Computed values

| Compound | Symmetry | Case | Theory | Remark | Result |
|---|---|---|---|---|---|
| nonpolar o-phase (Pbcn) Hf$_{0.5}$Zr$_{0.5}$O$_2$ (011) film with 5 layers of metal ions and vacuum on both sides | - | indexed on a 4.9 × 5.7 × 5.2 Å cell, Hf and Zr in alternate planes, bare | r²SCAN+rVV10 | not checked against measurements; it may have no barrier to the lower form; only metastable; the k-mesh can miss a band edge | electron affinity (from the bulk band edge, face with the higher vacuum level) 1.75 eV; electron affinity (from the bulk band edge, face with the lower vacuum level) 1.46 eV |
| dissociation of adsorbed NH$_2$NH into adsorbed NH$_2$N and H on the N/Ti-terminated TiN(100) surface | - | - | RPBE//rev-vdW-DF2 | - | activation barrier from the adsorbed reactant 1.57 eV |
| gaseous InCl(Me-amd) | - | name: chloro(N,N'-dimethylacetamidinato)indium | ωB97M-V//ωB97X-D3(BJ) | not checked against measurements | adiabatic electron affinity 2.24 eV |
| amorphous SiO2 with 4.1 OH per nm² | - | reaction O-[C5H13O2Si]* + MoO2Cl2 → O-MoOCl2(O[C5H13O2Si])* at a full inhibitor layer of trimethoxy(propyl)silane (bound by Si(nPr)(OMe)3 + H* → SiC5H13O2* + CH4O; 2.8 per nm²), 1.45 nm² cell | r²SCAN+rVV10 | one patch of a glass that a learned potential made; the slab has a lower form | Bader charge of the reacting Si atom at the transition state 3.19 e; Bader charge of the reacting Mo atom at the transition state 2.58 e |
| low-density a-InGaZnO$_4$ model with ρ = 4.75 g·cm⁻³ | - | O atom (bonded to 2 Ga and 1 Zn; 3.56 Å from the defect) at interstitial H (charge -1; as a hydroxyl; nearest metals Ga at 2.4 Å, Zn at 2.7 Å, In at 2.7 Å, In at 2.9 Å and Ga at 2.9 Å) | r2SCAN meta-GGA | such values missed their lab check; a learned potential made the glass; it may ionize in a larger cell; metals trap two of the electrons, and in HSE06 such forms are almost never as stable as charge +1 | quadrupole coupling C_Q of ¹⁷O 5.83 MHz; field-gradient asymmetry η 0.82 |
| an isolated pair of neutral Cl and Rh atoms | - | lowest electronic state found, spin-unrestricted | scalar-relativistic r²SCAN | - | expectation value of S² (2 Å apart) 2.01 |
| TaPt$_3$ | P2$_1$/m | r2SCAN structure, axes a < b < c | PBEsol + Boltzmann transport with a constant mean free path | not checked against measurements | transverse orbital magnetoresistance Δρ/ρ (averaged over three axes, with field times mean free path at 100 T nm) 1.7 %; transverse orbital magnetoresistance Δρ/ρ (averaged over three axes, with field times mean free path at 1000 T nm) 48 %; longitudinal orbital magnetoresistance Δρ/ρ (averaged over three axes, with field times mean free path at 100 T nm) 0.81 %; longitudinal orbital magnetoresistance Δρ/ρ (averaged over three axes, with field times mean free path at 1000 T nm) 20 % |
| amorphous indium-zinc oxide (1:3 In:Zn) | - | O atom (bonded to 1 In and 3 Zn; 2.64 Å from the defect) at interstitial H (charge -1; as H on metal; nearest metals Zn at 1.7 Å, Zn at 1.7 Å, Zn at 2.6 Å, In at 3.0 Å and Zn at 3.1 Å) | HSE06 on r²SCAN geometries | such values missed their lab check; a learned potential made the glass; usually not the lowest form at this charge; includes a lasting rearrangement of the glass | quadrupole coupling C_Q of ¹⁷O 3.52 MHz |
| reaction iPr-amd* + O* → CH3CH(CH2)NC(CH3)NCH(CH3)CH3* + OH* on Co(0001) | - | iPr-amd: N,N'-diisopropylacetamidinate | rev-vdW-DF2 | this method missed its lab check | activation barrier from the separately adsorbed reactants 1.46 eV |
| shorted capacitor of wurtzite Al0.67Sc0.33N (0001) on Pt(111) and under Al(111) | - | 8 cation planes thick, ordered alloy with zigzag chains of the rarer cation, fcc Pt and fcc Al strained to fit the film, abrupt single-domain model | r²SCAN+rVV10 | not checked against measurements; an electrode reconstructed | difference between the polarities in the two interfaces' mean electron barrier (polarized up minus down) -0.29 eV; energy difference between the polarities (polarized up minus down) 2.12 J/m²; voltage on the top electrode that makes both polarities equally stable (to first order) -0.98 V |
| [Co(C$_6$H$_5$O)(H$_2$O)$_5$]⁺ dissolved in water | - | octahedral, quartet, ligand bound by 1 phenolic O; ligand, in any protonation state: phenolate | B3LYP-D4/C-PCM with no outer waters | - | O-H bond length of the most positive H 0.971 Å; zero-point energy 566.1 kJ/mol; coordination number of Co 6 |
| amorphous Si$_3$N$_4$ with 4.3×10¹⁴ cm⁻² NH$_2$ and 4.3×10¹⁴ cm⁻² NH | - | TiCl4 adsorbed on a full inhibitor layer of acetylacetone (enol) (bound by Hacac + NH2* → C5H7O2* + NH3; 3.4 per nm²), less one molecule per cell,, 1.16 nm² cell | optB88-vdW//r²SCAN+rVV10 | not checked against measurements; one patch of a glass that a learned potential made; the slab has a lower form | molecular adsorption energy (negative if bound) -1.14 eV |
| NbAl$_3$ (niobium trialuminide) | I4/mmm | (103) face, outer planes as cut: Nb/Al/Al/Al at depths of 0.0/0.6/1.2/1.7 Å, axes: 3.8 × 3.8 × 8.6 Å | optB88-vdW//rev-vdW-DF2 | not checked against measurements | surface energy (at mid-range chemical potentials) 2.80 J/m² |
| amorphous In-Ga-Zn-O (In:Ga:Zn = 5:1:3) | - | O atom (bonded to 4 In; 3.97 Å from the defect) at an O vacancy (charge +2; the missing O was bonded to 4 In; nearest metals In at 2.1 Å, In at 2.4 Å, In at 2.5 Å, In at 2.6 Å and Zn at 3.7 Å) | r2SCAN meta-GGA | such values missed their lab check; a learned potential made the glass; the sign means little, as η is near 1 | quadrupole coupling C_Q of ¹⁷O -1.28 MHz; field-gradient asymmetry η 0.95 |
| zinc-blende boron nitride | - | carbon on the nitrogen site, charge 0, spin 1/2, about C3v symmetry, nucleus: N with 4 B at 1.56 to 1.59 Å, 2.5 Å from the atom with the most spin, mean of 3 alike | r²SCAN on HSE06 geometries | - | quadrupole coupling eQVzz/h of ¹⁴N 0.29 MHz; net spin on the atom (in its Voronoi cell) 0.053 electrons |
| dissociative electron capture by Re(OH)$_2$ in the gas phase giving Re(OH) + OH⁻ | - | - | B2GP-PLYP-D3(BJ)//ωB97X-D3(BJ) | not checked against measurements; a ground state's spin is unsure | thermochemical threshold energy at 0 K 2.85 eV |
| F in an interstitial site at the commensurate B20 CoSi(001)/TiN(111) interface with N termination on the TiN side | - | one solute atom per 1.15 nm², matched at 6:15 surface cells, rotated by 0°, TiN strained by 1.5% and -2.4% | RPBE | not checked against measurements; an idealized interface, with no sites tried inside the TiN; the host has moments that may be an artifact; the interface was relaxed in a higher electronic state | segregation energy from an interstitial site in bulk CoSi (negative if bound) (most stable site) -3.50 eV |
| gaseous Hf(NEtMe)4 | - | - | PBE0-D3(BJ) | - | shortest Hf-N distance (centre to ligand) 2.036 Å; longest Hf-N distance (centre to ligand) 2.048 Å; intrinsic atomic orbital charge on the central Hf 1.36 e; Bader charge on the central Hf 2.45 e |
| amorphous indium-zinc oxide (2:1 In:Zn) | - | O atom (bonded to 4 In; 3.02 Å from the defect) at an O vacancy holding two H (charge 0; as two H on metals; the missing O was bonded to 2 In and 2 Zn; nearest metals In at 2.1 Å, Zn at 2.2 Å, Zn at 2.3 Å, In at 2.3 Å and Zn at 3.3 Å) | LAK on r²SCAN geometries | such values missed their lab check; a learned potential made the glass | quadrupole coupling C_Q of ¹⁷O -2.23 MHz |
| HBr on the 0.25 ML hcp-O (2×2) precovered Ru(0001) surface | - | coverage 0.99 per nm², reacted: split into Br (on Ru) and H (on Ru), 1 Br-H bond opened | RPBE | not checked against measurements; other products may be lower | reactive adsorption energy from the gas (negative if exothermic) -1.16 eV |
| Mo (molybdenum) | Im$\bar{3}$m | in tension along [221], other stresses relaxed | RPBE | past the first instability in r2SCAN | true tensile stress (at 22.5% tensile strain) 30.5 GPa; true tensile stress (at 25% tensile strain) 30.6 GPa; true tensile stress (at 27.5% tensile strain) 29.6 GPa |
| P21/c monoclinic phase of ZrO$_2$ with Zn dopants at 3.12% of cation sites and charge-neutralizing O vacancies at 1.56% of sites | - | stress-free, one quasi-random Zr31ZnO63 cell | r²SCAN+rVV10 | not checked against measurements | Hill bulk modulus 174 GPa; Hill shear modulus 88 GPa |
| C–H bond cleavage in chemisorbed CH, leaving C and H adatoms on Ir(111) | - | - | harmonic transition-state theory on RPBE//rev-vdW-DF2 | - | log10 of the forward rate constant in s⁻¹ (200 °C) 1.9; log10 of the forward rate constant in s⁻¹ (300 °C) 3.9; log10 of the forward rate constant in s⁻¹ (400 °C) 5.3; log10 of the backward rate constant in s⁻¹ (300 °C, per site at unit coverages) 7.7 |
| W adatom (single atom) on defect-free freestanding graphene | - | - | r²SCAN+rVV10 | this method missed its lab check | binding energy (at its deepest site, against the free atom, positive if bound) 0.59 eV; energy relative to the free atom (at the transition state for passing through) 5.13 eV; energy relative to bulk W (at its deepest site) 7.77 eV; energy relative to bulk W (at the transition state for passing through) 13.49 eV |
| amorphous In-Ga-Zn-O (In:Ga:Zn = 1:1:4) | - | Zn atom (bonded to 4 O; 2.61 Å from the defect) at interstitial H (charge -1; as H on metal; nearest metals Ga at 1.6 Å, Zn at 2.6 Å, Zn at 2.9 Å, Zn at 3.0 Å and Zn at 3.0 Å) | r2SCAN meta-GGA | not checked against measurements; a learned potential made the glass; usually not the lowest form at this charge; without the cell's charged background, about 0.2 eV higher per unit of positive charge; with the core hole its sign may differ | initial-state Zn 1s binding-energy shift (relative to its element's mean in the defect-free film) 0.01 eV; initial-state Zn 1s binding-energy shift (relative to the same atom without the defect) 0.06 eV |
| Cl/Ge(111) | - | reaction SiH2Cl2(g) + Cl* → H* + SiHCl3(g) (exchange with a surface group; the two bonds swap partners) at a surface Ge atom, 1.25 nm² cell | transition-state theory on HSE06-D3(BJ)//r²SCAN+rVV10 with a ωB97M-V cluster correction | not checked against measurements | log10 of the rate of crossing the barrier in s⁻¹ (from the gas at 1 Torr, per free site, 300 °C) -15.5; log10 of the rate of crossing the barrier in s⁻¹ (from the gas at 1 Torr, per free site, 400 °C) -13.0; log10 of the rate of crossing the barrier in s⁻¹ (from the gas at 1 Torr, per free site, 500 °C) -11.2; log10 of the rate constant of crossing the barrier in s⁻¹ (from the adsorbed state, 300 °C) -7.0; log10 of the rate constant of crossing the barrier in s⁻¹ (from the adsorbed state, 400 °C) -4.3; log10 of the rate constant of crossing the barrier in s⁻¹ (from the adsorbed state, 500 °C) -2.3 |
| 2H-WS$_2$:As (P63/mmc, [As] = 3.7×10²⁰ cm⁻³, 1% of S sites) | - | bulk layered crystal, periodic array of neutral dopants, at the undoped r2SCAN+rVV10 lattice, no spin-orbit coupling | TASK on r²SCAN+rVV10 geometries | the same calculation in HSE06 missed its lab check | optical effective mass (undoped host with as many holes in rigid bands) 0.686 m_e; unscreened plasma energy (undoped host with as many holes in rigid bands) 0.860 eV |
| gas-phase EI fragmentation pathway TaCl$_4$I + e⁻ → TaCl$_3$I + Cl⁺ + 2e⁻ | - | - | B2GP-PLYP-D3(BJ)//ωB97X-D3(BJ) | not checked against measurements | thermochemical threshold energy at 0 K 16.59 eV |
| w-GaN:Sb with Sb at 4.17% of cation sites | - | stress-free, one quasi-random Ga46Sb2N48 cell, single domain | DFT-LDA | not checked against measurements | elastic constant C11 341 GPa; elastic constant C12 133 GPa; elastic constant C13 101 GPa; elastic constant C33 372 GPa; elastic constant C44 89 GPa |
| monoclinic zirconia | P2$_1$/c | lithium on the zirconium site, net spin 1 μB at charge 0 and 0 μB at charge -1 | r2SCAN meta-GGA | such energies were too low in their lab check | vertical emission energy if radiative (electron capture at charge 0) 1.96 eV |
| the gas-phase reaction AlHMe2 + HF → AlHMeF + CH4 | - | - | r²SCAN-D4//PBE0-D3(BJ) | not checked against measurements; the reactants first form a complex; the barrier from the reactants' complex may be much higher | activation enthalpy at 298 K (one step, from separated reactants) -40.6 kJ/mol |
| adsorbed Ni(CH$_2$CHCH$_2$)$_2$ on Al/Ni-terminated NiAl(110) | - | - | rev-vdW-DF2 | this method missed its lab check on binding energies | harmonic free energy of adsorption at 10 Pa (200 °C) 0.37 eV; harmonic free energy of adsorption at 10 Pa (300 °C) 0.65 eV; harmonic free energy of adsorption at 10 Pa (400 °C) 0.92 eV |